BiGaSn2 [R3m] / r²SCAN+rVV10 / crystal density 6.43 g/cm³ / energy above the convex hull of competing phases 20 meV per atom / cohesive energy per atom 3.11 eV atom⁻¹ / Fermi-level density of states 0.05 per eV per atom
MgNbPt2 [Fm-3m] / DFT-r2SCAN / crystal density 12.83 g/cm³ / energy above the convex hull of competing phases 172 meV per atom / cohesive energy per atom 5.51 eV atom⁻¹ / Fermi-level density of states 0.78 per eV per atom
Hf3Zr2Ga3 [P63/mcm] / DFT-r2SCAN / crystal density 9.69 g/cm³ / energy above the convex hull of competing phases 20 meV per atom / cohesive energy per atom 5.40 eV atom⁻¹ / Fermi-level density of states 0.61 per eV per atom
BaGe2Mg4 [P4_2/mnm] / DFT-PBEsol / crystal density 3.80 g/cm³ / energy above the convex hull of competing phases 31 meV per atom / Fermi-level density of states 0.37 per eV per atom